According to r²SCAN, cobalt incorporated on the aluminum sublattice in alpha-Al2O3 has a distance from the Co atom to its nearest neighbour, O (charge +2) of 1.83 Å, a displacement of the Co atom from the lattice site (charge +2) of 0.08 Å, a distance from the Co atom to its nearest neighbour, O (charge +1) of 1.86 Å, a displacement of the Co atom from the lattice site (charge +1) of 0.07 Å, a distance from the Co atom to its nearest neighbour, O (charge -1) of 1.96 Å and a displacement of the Co atom from the lattice site (charge -1) of 0.11 Å.